{"formula": "BaNi2PAs", "sg": "I4mm", "case": "(100) surface, 4.0 Å film", "xc": "LDA", "remark": "doubtful: it includes the strain energy of another functional's geometry", "surface energy [J/m²]": 1.08}
{"formula": "Zr2OsCu(110) slab", "sg": "P4/mmm, tetragonal", "case": "9.2 Å slab", "xc": "PBE", "surface energy [J/m²]": 1.60}
{"formula": "HfNi2Sb(10-10) slab", "sg": "P63/mmc, hexagonal", "case": "3.7 Å slab", "xc": "PBE", "surface energy [J/m²]": 2.06}
{"formula": "IrRhAl2(110) slab", "sg": "P4/mmm, tetragonal", "case": "10.5 Å slab", "xc": "LDA", "remark": "doubtful: it includes the strain energy of another functional's geometry", "surface energy [J/m²]": 2.22}
{"formula": "rock-salt ZrC", "sg": "Fm-3m", "case": "(001) surface, 4.7 Å film", "experiment": "ZrC (Fm-3m): mean surface energy 0.9 J/m²", "xc": "PBE", "surface energy [J/m²]": 1.66}
{"formula": "B6P", "sg": "R-3m", "case": "(0001) surface, 7.9 Å film", "xc": "PET-MAD-S 1.6+D3(BJ) (machine-learned potential)", "surface energy [J/m²]": 3.39}
{"formula": "3R-CuRhO2(10-10) slab", "case": "5.4 Å slab", "xc": "PBEsol", "remark": "doubtful: it includes the strain energy of another functional's geometry", "surface energy [J/m²]": 1.60}
{"formula": "PdSn", "sg": "Pnma", "case": "(001) surface, 9.4 Å film", "xc": "r2SCAN+SOC", "remark": "doubtful: it includes the strain energy of another functional's geometry", "surface energy [J/m²]": 1.07}
{"formula": "Nb2Cr2CN(110) slab", "sg": "P4mm, tetragonal", "case": "4.3 Å slab", "xc": "PBEsol", "remark": "doubtful", "surface energy [J/m²]": 2.25}
{"formula": "NaAgCl2(110) slab", "sg": "P4/mmm, tetragonal", "case": "11.0 Å slab", "xc": "LDA", "remark": "doubtful: it includes the strain energy of another functional's geometry", "surface energy [J/m²]": 0.31}
{"formula": "In3PAs2", "sg": "Imm2", "case": "(010) surface, 19.2 Å film", "xc": "TPSS", "remark": "doubtful: it includes the strain energy of another functional's geometry", "surface energy [J/m²]": 0.44}
{"formula": "CoNiCu", "sg": "Imm2", "case": "(100) surface, 4.9 Å film", "xc": "PBEsol", "surface energy [J/m²]": 2.48}
{"formula": "θ-CuGa2", "sg": "P4/mmm", "case": "(001) surface, 5.8 Å film", "xc": "rSCAN", "remark": "doubtful: it includes the strain energy of another functional's geometry", "surface energy [J/m²]": 1.02}
{"formula": "wurtzite MgSe", "sg": "P63mc", "case": "(10-10) surface, 14.6 Å film", "xc": "RPBE+D3", "remark": "doubtful: it includes the strain energy of another functional's geometry", "surface energy [J/m²]": 0.59}
{"formula": "Mo2CoNi(110) slab", "sg": "Pmmm, orthorhombic", "case": "6.5 Å slab", "xc": "PBEsol", "remark": "doubtful: it includes the strain energy of another functional's geometry", "surface energy [J/m²]": 2.84}
{"formula": "ZrO2(100) slab", "sg": "P42/nmc, tetragonal", "case": "14.3 Å slab", "experiment": "ZrO2 (tetragonal, P42/nmc): mean surface energy 0.9 J/m² (nanostructure, surface enthalpy, nanocrystalline samples, area from XRD crystallite size, oxide melt solution calorimetry)", "xc": "revPBE", "remark": "doubtful: it includes the strain energy of another functional's geometry", "surface energy [J/m²]": 0.71}
{"formula": "CSi4", "sg": "C2/m", "case": "(110) surface, 9.5 Å film", "xc": "PET-OMat-S (machine-learned potential)", "surface energy [J/m²]": 1.00}
{"formula": "Sc3GaN4(100) slab", "sg": "I4/mmm, tetragonal", "case": "9.0 Å slab", "xc": "PBE", "surface energy [J/m²]": 0.99}
{"formula": "HgGeSb2", "sg": "R3m", "case": "(11-20) surface, 6.7 Å film", "xc": "PBEsol", "surface energy [J/m²]": 0.31}
{"formula": "SrCuMnAs2(100) slab", "sg": "I-4m2, tetragonal", "case": "8.1 Å slab", "xc": "PBEsol", "surface energy [J/m²]": 1.03}
{"formula": "FeCo4(110) slab", "sg": "I4/mmm, tetragonal", "case": "5.3 Å slab", "xc": "PBE", "surface energy [J/m²]": 2.47}
{"formula": "Pt2GeSi", "sg": "Pmn21", "case": "(100) surface, 7.3 Å film", "xc": "PBE", "surface energy [J/m²]": 1.24}
{"formula": "MgZnO2(110) slab", "sg": "P4/mmm, tetragonal", "case": "12.7 Å slab", "xc": "r2SCAN", "surface energy [J/m²]": 0.95}
{"formula": "vacancy-ordered double perovskite Rb2TiCl6(111) slab", "case": "11.4 Å slab", "xc": "PET-OMat-S (machine-learned potential)", "surface energy [J/m²]": 0.04}
{"formula": "GaAl4Sb5(100) slab", "sg": "Imm2, orthorhombic", "case": "8.7 Å slab", "xc": "MACE-MPA-0+D3(BJ) (machine-learned potential)", "surface energy [J/m²]": 0.71}
{"formula": "Y3In2N5", "sg": "R-3m", "case": "(11-20) surface, 3.4 Å film", "xc": "PBE", "surface energy [J/m²]": 1.41}
{"formula": "Ni", "sg": "Fm-3m", "case": "(111) surface, 8.1 Å film", "experiment": "Ni (Fm-3m): mean surface energy 1.82 J/m²", "xc": "PBE", "surface energy [J/m²]": 1.93}
{"formula": "Ag3Cd(0001) slab", "sg": "P63/mmc, hexagonal", "case": "4.7 Å slab", "xc": "PBE", "remark": "doubtful: it includes the strain energy of another functional's geometry", "surface energy [J/m²]": 0.59}
{"formula": "Co2NiSi6(10-10) slab", "sg": "P-3m1, trigonal", "case": "6.5 Å slab", "xc": "PBEsol", "surface energy [J/m²]": 2.13}
{"formula": "CoNiSi4(001) slab", "sg": "C2/m, monoclinic", "case": "12.9 Å slab", "xc": "LDA", "remark": "doubtful: it includes the strain energy of another functional's geometry", "surface energy [J/m²]": 2.18}
{"formula": "AlN(10-10) slab", "case": "5.4 Å slab", "xc": "LDA", "surface energy [J/m²]": 2.34}
{"formula": "SiC", "sg": "P63/mmc", "case": "(11-20) surface, 7.1 Å film", "experiment": "SiC (hexagonal, P63mc): mean surface energy 3 J/m²", "xc": "PBE", "remark": "doubtful: it includes the strain energy of another functional's geometry", "surface energy [J/m²]": 2.79}